{"compound": "HfSnS4", "space_group": "P-3m1", "system": "neutral Li interstitial, 24-atom cell, from the pure elements", "method": "PBE+D3(BJ)", "energy of formation [eV]": -1.8}
{"compound": "CSi4", "space_group": "C2/m", "system": "(010) surface, 5.2 Å film", "method": "r2SCAN", "WF [eV]": 4.7}
{"compound": "HfZrTi₂N₂(100)", "space_group": "Cmmm", "system": "10.4 Å slab", "method": "optB88-vdW", "WF [eV]": 3.7}
{"compound": "InGa₂Al₃P₅N", "space_group": "Cm", "method": "PBE", "average volume per atom [Å³/atom]": 20}
{"compound": "rock salt barium oxide(001)", "space_group": "Fm-3m", "system": "8.4 Å slab", "method": "PBEsol+SOC", "calculated band-gap energy [eV]": 2.2, "lab value": "bulk BaO (Fm-3m): band gap 4.2 eV (single crystal)"}
{"compound": "Ga₂SeS", "space_group": "P-6m2", "method": "PBE+D3(BJ)", "calculated largest spacing between adjacent energy levels near the Fermi level [eV]": 1.040, "calculated highest occupied to lowest unoccupied eigenvalue gap [eV]": 1.040}
{"compound": "MoTe2", "system": "sheet", "method": "PBEsol", "ionization potential (IP) [eV]": 4.9}
{"compound": "C54 titanium disilicide(001)", "space_group": "Fddd", "system": "8.5 Å slab", "method": "PBEsol", "surface energy γ [J/m2]": 2.2}
{"compound": "Ba₃N", "space_group": "P-31m", "system": "neutral N vacancy, 24 atoms/cell", "method": "PBE", "electronic density of states near the Fermi level (within about 0.4 eV) [states/eV per atom]": 1.089}
{"compound": "Al", "space_group": "Fm-3m", "system": "(111) surface, 18.7 Å film", "method": "LDA", "surface energy γ [J/m2]": 1.0, "lab value": "Al (Fm-3m): mean surface energy 0.98 J/m² (crystal-vapor)"}
{"compound": "GeSnSTe", "space_group": "Amm2", "method": "LDA", "calculated band-gap energy [eV]": 0.0}
{"compound": "WMoTe₄", "space_group": "C2/m", "system": "sheet, 1L", "method": "PBE+D3(BJ)", "E_vac − E_CBM [eV]": 3.6}
{"compound": "Ti₂SiGe", "space_group": "Pmmm", "system": "In-for-Ge substitution, 1 out of 8", "method": "PBEsol", "a [Å]": 3.656, "cell parameter along the b axis [Å]": 3.797, "lattice parameter c [Å]": 4.333, "average bond length at the dopant site (12 nearest neighbors) [Å]": 2.822, "per-atom volume change ΔV/V0 [%]": 1.134}
{"compound": "CoRu", "system": "(001) film, ~12 Å thick, outermost Ru replaced by Mn", "method": "PBEsol", "WF [eV]": 4.7}
{"compound": "HfTiSi₂(010)", "space_group": "Pmc2₁", "system": "5.1 Å slab", "method": "PET-MAD-S 1.6 (machine-learned potential)", "surface energy γ [J/m2]": 2.5}
{"compound": "HfZrVN₃(11-20)", "space_group": "P3m1", "system": "7.9 Å slab", "method": "PBE", "remark": "doubtful", "WF [eV]": 3.4}
{"compound": "Y2TaNbO8", "space_group": "C2", "method": "PBE", "average volume per atom [Å³/atom]": 13}
{"compound": "Nb2CN", "space_group": "P4/mmm", "method": "rSCAN", "remark": "doubtful: it includes the strain energy of another functional's geometry", "formation energy referenced to the Fm-3m phases of NbC and NbN [meV/atom]": -9.217}
{"compound": "MnCo(110)", "space_group": "Pm-3m", "system": "6.0 Å slab", "method": "MEAM (force field)", "surface energy γ [J/m2]": 1.8}
{"compound": "Fe₃NiB₂(110)", "space_group": "Fmm2", "system": "5.4 Å slab", "method": "PBEsol", "calculated band-gap energy [eV]": 0.0}
{"compound": "Ca2CuO3", "system": "(001) film, about 12 Å thick", "method": "r2SCAN", "remark": "doubtful", "electronic density of states near the Fermi level (within about 0.2 eV) [states/eV per atom]": 0.112}
{"compound": "CsKBr₂(11-20)", "space_group": "P-3m1", "system": "7.1 Å slab", "method": "HSE06@PBE", "ionization potential (IP) [eV]": 6.3}
{"compound": "titanium nitride", "system": "neutral interstitial N, 32 atoms/cell", "method": "PBE", "displacement d_max of the most displaced host atom [Å]": 0.648}
{"compound": "SnZrS₄", "system": "sheet", "method": "PBEsol", "ionization potential (IP) [eV]": 6.5}
{"compound": "CoNi₂Si₆(001)", "space_group": "Immm", "system": "22.7 Å slab", "method": "PBEsol", "electronic density of states near the Fermi level (within about 0.2 eV) [states/eV per atom]": 0.163}
{"compound": "InAlPBi", "space_group": "Cm", "method": "PBE", "modulus of rigidity (Hill average) [GPa]": 24.05, "polycrystalline Young's modulus (Hill) [GPa]": 61.50, "νH": 0.279, "isotropic aggregate VP [km s⁻¹]": 3.828, "speed of sound (shear waves, polycrystal) [km s⁻¹]": 2.121, "elastic Debye temperature θD [K]": 227.3}
{"compound": "SnSi₂CGe₂", "space_group": "Cm", "method": "PET-MAD-S 1.6 (machine-learned potential)", "elastic Debye temperature θD [K]": 406.8}
{"compound": "AlBN₂", "space_group": "P3m1", "method": "PET-OMAD-S (machine-learned potential)", "average volume per atom [Å³/atom]": 8}
{"compound": "hcp sodium", "method": "r2SCAN", "electronic density of states near the Fermi level (within about 0.4 eV) [states/eV per atom]": 0.460}
{"compound": "K₂NiAs₂(100)", "space_group": "Cmcm", "system": "12.8 Å slab", "method": "LDA", "mean nearest-neighbour distance [Å]": 2.645, "geometric slab thickness excluding atomic radii [Å]": 11.66, "minimum distance between any two atoms [Å]": 2.290}
{"compound": "GeBiSbTe₄", "system": "sheet", "method": "HSE06@PBE", "ionization potential (IP) [eV]": 5.3}
{"compound": "cadmium metavanadate(010)", "space_group": "C2/m", "system": "3.6 Å slab", "method": "r2SCAN", "surface energy γ [J/m2]": 0.5}